When AlBa2Zn in Imm2 (under biaxial strain of -0.75% in the (100) plane) is calculated with r²SCAN (remark: doubtful: the k-mesh, or the interpolation on it, may be too coarse), the minimum distance from Zn to its nearest neighbors is 2.562 Å, the longest Zn–X distance (X = first-shell neighbor) is 2.562 Å and the out-of-plane strain ε_⊥ for the (100) orientation is 0.373 %.